Simulation summary

With DFT-r2SCAN, we obtain for Te substituting for Sb in In3GaAs2Sb2 (space group Pmm2) (1 in 8) a lattice parameter a of 4.444 Å, a b of 8.799 Å, a c-axis lattice parameter of 6.235 Å, a mean dopant-site bond length (CN = 4) of 2.873 Å and a relative change in volume per atom of 0.845 %. Calculations on triclinic cesium indium bromide CsInBr3(010) surface (space group #2) (22.5 Å film) with DFT-PBEsol yield an E_surf of 0.11 J m-2. Calculations on a (001) film of Ba-Y-Ru compound BaY3Ru (about 13 Å thick (on the ordered crystal's own axes), with La for the outermost Ba) with DFT-HSE06 yield a computed band-gap energy of 0.00 eV. Calculations on a substitutional Cu impurity at the Ca site in pyrochlore Ca2Nb2O7 (1 in 8) with GAM (remark: doubtful: it includes the strain energy of another functional's geometry) yield a substitution energy E_sub of 5.75 eV. Calculations on the (010) surface of Hf3TaNb2C6 (space group C2/m) (4.8 Å film) with DFT-PBEsol yield a computed band-gap energy of 0.00 eV. Calculations on the (010) surface of LaIrAl (space group Pnma) (4.2 Å film) with PET-OMAD-S (machine-learned potential) yield an E_surf of 1.05 J m-2. With DFT-r2SCAN, we obtain for tetragonal Ir-Rh compound IrRh3 (space group #139) a lattice parameter a of 3.808 Å, a c-axis lattice parameter of 7.624 Å, a crystallographic density D_x of 15.05 g cm⁻³, a mean distance to the closest neighbouring atom of 2.693 Å and a minimum interatomic distance of 2.693 Å. With DFT (LDA), we obtain for tetragonal Sc5SiTe4(100) surface (space group #87) (18.2 Å film) a workfunction of 3.62 eV. With DFT-r2SCAN, we obtain for S substituting for O (site 3 of 3) in Sr2Ir3O8 (space group C2/m) (1 in 16) a spin polarization near the Fermi level of -14.58 %, a total spin moment m_s of the cell of 2.369 μB and a largest atomic spin magnetic moment of 0.532 μB. With DFT-r2SCAN, we obtain for tetragonal Zr-Ti-Au compound Zr2TiAu (space group #123) a mean atomic volume of 20.0 Å3/atom. With MS-PBEl, we obtain for a substitutional P impurity at the S site (site 1 of 7) in triclinic Mo2V2S7Se (space group #1) (1 in 14) a near-Fermi-level density of states (DOS, window half-width ≈ 0.4 eV) of 0.416 states/eV per atom. Calculations on TaSn2S4Se2 (space group C2/m) with rVV10 yield a near-Fermi-level density of states (DOS, window half-width ≈ 0.4 eV) of 0.306 states/eV per atom.